crystal, case, functional, remark, mean Br-Si ICOHP (added Br bonded to 1 Si) [eV], mean Br-Si bond order ICOBI (added Br bonded to 1 Si)
"β-Si3N4(0001) with 6.0 OH and 6.0 NH per nm², after Br-for-OH exchange at 4.0 per nm²", 1.50 nm² cell, r2SCAN+rVV10, from a provisional projection; the starting surface has a lower form, -6.53, 0.85